DFT results

the study of a defect (r²SCAN+rVV10, against HSE06's band edges) run on orthorhombic ordered GeSe0.5S0.5 (Pmc21), P-on-S substitution (P_S) finished: defect formation energy at mid-gap under the most favorable growth conditions = 0.56 eV
the study of a defect (r²SCAN, against HSE06's band edges) run on rhombohedral ordered Ga0.5Al0.5Sb (R3m), Hg-on-Ga substitution (Hg_Ga) finished: defect formation energy at mid-gap under the most favorable growth conditions = 0.43 eV, defect formation energy at mid-gap on the lowest-energy site under the most favorable growth conditions = 0.43 eV
the study of a defect (r²SCAN, against HSE06's band edges) run on monoclinic Ca4GeN4 (P21/c), Zn interstitial (Zn_i) finished: defect formation energy at mid-gap under the most favorable growth conditions = 2.08 eV, interstitial E_f at EF = Eg/2 (elemental chemical potential) = 1.78 eV
the study of a defect (r²SCAN, against HSE06's band edges) run on monoclinic ordered CdSiAs1.5P0.5 (C2), Be interstitial (Be_i) finished: defect formation energy at mid-gap under the most favorable growth conditions = 2.76 eV, interstitial E_f at EF = Eg/2 (elemental chemical potential) = 2.06 eV
the study of a defect (r²SCAN, against HSE06's band edges) run on spinel ZnSc2O4, H interstitial (H_i) finished: defect formation energy at mid-gap under the most favorable growth conditions = 0.79 eV
the study of a defect (r²SCAN, against HSE06's band edges) run on orthorhombic Sr2Ga2O5 (Pbca), Mg interstitial (Mg_i) finished: defect formation energy at mid-gap under the most favorable growth conditions = 0.53 eV, interstitial E_f at EF = Eg/2 (elemental chemical potential) = -1.63 eV
the study of a defect (r²SCAN, against HSE06's band edges) run on Mg2C (Fm-3m), interstitial Ag finished: defect formation energy at mid-gap under the most favorable growth conditions = 3.98 eV, interstitial E_f at EF = Eg/2 (elemental chemical potential) = 3.43 eV
the study of a defect (r²SCAN+rVV10, against HSE06's band edges) run on Ga4SnSb2Te (I-42m), interstitial Mg finished: defect formation energy at mid-gap under the most favorable growth conditions = 2.18 eV, interstitial E_f at EF = Eg/2 (elemental chemical potential) = 0.95 eV
the study of a defect (r²SCAN, against HSE06's band edges) run on Al2SnO5 (Cmcm), interstitial Cu finished: defect formation energy at mid-gap under the most favorable growth conditions = 1.30 eV, mid-gap formation enthalpy ΔHf of the Cu interstitial (Δμ_Cu = 0 relative to the element) = 1.30 eV
the study of a defect (r²SCAN+rVV10, against HSE06's band edges) run on alacranite (As8S9), Cl interstitial (Cl_i) finished: defect formation energy at mid-gap under the most favorable growth conditions = 0.84 eV, interstitial E_f at EF = Eg/2 (elemental chemical potential) = -0.36 eV
the study of a defect (r²SCAN, against HSE06's band edges) run on rhombohedral ordered In1.5Ga0.5O3 (R-3), P interstitial (P_i) finished: defect formation energy at mid-gap under the most favorable growth conditions = 0.52 eV, interstitial E_f at EF = Eg/2 (elemental chemical potential) = -0.87 eV
the study of a defect (r²SCAN, against HSE06's band edges) run on SrCa2O3 (P-3m1), interstitial C finished: defect formation energy at mid-gap under the most favorable growth conditions = 5.59 eV, interstitial E_f at EF = Eg/2 (elemental chemical potential) = 5.59 eV
the study of a defect (r²SCAN, against HSE06's band edges, with one trapped carrier's self-interaction removed) run on orthorhombic Hf(CN2)2 (Pbcn), Al-on-Hf substitution (Al_Hf) finished: defect formation energy at mid-gap under the most favorable growth conditions = 1.42 eV
the study of a defect (r²SCAN, against HSE06's band edges) run on tetragonal ordered CuGa0.5Al0.5S2 (I-4), P interstitial (P_i) finished: defect formation energy at mid-gap under the most favorable growth conditions = 3.26 eV, interstitial E_f at EF = Eg/2 (elemental chemical potential) = 3.22 eV
the study of a defect (r²SCAN, against HSE06's band edges) run on CaGeO3 perovskite (Pnma), Co interstitial (Co_i) finished: defect formation energy at mid-gap under the most favorable growth conditions = 2.75 eV, interstitial E_f at EF = Eg/2 (elemental chemical potential) = 2.75 eV
the study of a defect (r²SCAN, against HSE06's band edges) run on monoclinic Dy2O3, F interstitial (F_i) finished: defect formation energy at mid-gap under the most favorable growth conditions = 0.37 eV, interstitial E_f at EF = Eg/2 (elemental chemical potential) = -3.24 eV
the study of a defect (r²SCAN, against HSE06's band edges) run on AgCu2AsS4 (I-42m), interstitial H finished: defect formation energy at mid-gap under the most favorable growth conditions = 1.63 eV
the study of a defect (r²SCAN, against HSE06's band edges) run on antifluorite Mg2Si, C interstitial (C_i) finished: defect formation energy at mid-gap under the most favorable growth conditions = 2.88 eV, interstitial E_f at EF = Eg/2 (elemental chemical potential) = 2.88 eV
the study of a defect (r²SCAN+rVV10, against HSE06's band edges) run on monoclinic ordered AgInTe1.5Se0.5 (C2), Cl interstitial (Cl_i) finished: defect formation energy at mid-gap under the most favorable growth conditions = 1.65 eV, interstitial E_f at EF = Eg/2 (elemental chemical potential) = 0.04 eV
the study of a defect (r²SCAN, against HSE06's band edges, with one trapped carrier's self-interaction removed) run on tetragonal ordered Mg0.5Cd0.5SiAs2 (I-4), Ag-on-Cd substitution (Ag_Cd) finished: defect formation energy at mid-gap under the most favorable growth conditions = 0.36 eV, defect formation energy at mid-gap on the lowest-energy site under the most favorable growth conditions = 0.36 eV
the study of a defect (r²SCAN+rVV10, against HSE06's band edges) run on triclinic ordered GeSe0.25S0.75 (P-1), Sb-on-Se substitution (Sb_Se) finished: defect formation energy at mid-gap under the most favorable growth conditions = 0.96 eV
the study of a defect (r²SCAN, against HSE06's band edges) run on rhombohedral BiAlO3 (R3c), N interstitial (N_i) finished: defect formation energy at mid-gap under the most favorable growth conditions = 5.95 eV, interstitial E_f at EF = Eg/2 (elemental chemical potential) = 4.92 eV
the study of a defect (r²SCAN, against HSE06's band edges) run on Zn2Si2SbAs3 (C2), V on Si's site finished: defect formation energy at mid-gap under the most favorable growth conditions = 1.68 eV, defect formation energy at mid-gap on the lowest-energy site under the most favorable growth conditions = 1.68 eV
the study of a defect (r²SCAN+rVV10, against HSE06's band edges) run on orthorhombic ordered Sb2Se1.5S1.5 (Pmc21), F interstitial (F_i) finished: defect formation energy at mid-gap under the most favorable growth conditions = 0.27 eV, interstitial E_f at EF = Eg/2 (elemental chemical potential) = -2.84 eV